crystal, space group, case, method, surface energy [J/m^2]
LaMg3, #225, (311) facet, r2SCAN meta-GGA, 0.95
Gd2RhIrB4, #11, (11-1) facet, r2SCAN+rVV10, 2.35